HSE predicts that chlorine interstitial near the heterointerface of an amorphous HfO2 film on amorphous InGaZn4O7 (3.2 Å into the amorphous InGaZn4O7 from interface 2, bonded to 3 Hf + 1 In + 1 Zn at charge +3, bonded to 2 Zn at charge -1) (remark: one site in one model; a metastable level; the glass itself may hold the carrier; not converged with the cell's size; this method missed its lab check) has an E(+1/0) − EV, with EV of amorphous InGaZn4O7 of 1.54 eV, a depth of the (+1/0) defect level below the conduction band edge of amorphous InGaZn4O7 of 0.93 eV, an E(+1/0) − EV, with EV of amorphous HfO2 of 1.57 eV and a depth of the (+1/0) defect level below the conduction band edge of amorphous HfO2 of 3.99 eV.